{"compound": "a Ge dangling bond (backed by three Ge) with added SH near the interface of HfO2 on Ge(001)", "system": "0.6 Å into the Ge from interface 2, the lower (001) face of Ge against HfO2", "method": "r2SCAN", "remark": "one site in one model; the passivant also bonds to other atoms; its depth differs with its charge; this method missed its lab check", "S-H bond length (charge state 0) [Å]": 1.353, "harmonic S-H stretch wavenumber (charge state 0) [cm-1]": 2580, "anharmonic S-H stretch wavenumber (charge state 0) [cm-1]": 2472, "harmonic S-D stretch wavenumber (charge state 0) [cm-1]": 1853, "anharmonic S-D stretch wavenumber (charge state 0) [cm-1]": 1797}